Computed values

Formula; System; Functional; Remark; ⟨d⟩ of the stretching bonds [Å]
α-cristobalite SiO2(101) with 4.9 single silanols per nm²; "band of the C-C stretch of CH2 bonded to two C (mixed with the skeletal bend at CH2 bonded to two C; C-C stretch of CH2 bonded to C and N; one mode per cell) at the reacting site after the step O-H* + SiMe3(NC4H8) → O-SiMe2(NC4H8)* + CH4, 1.6 nm² cell"; rev-vdW-DF2; the product may have lower forms; 1.552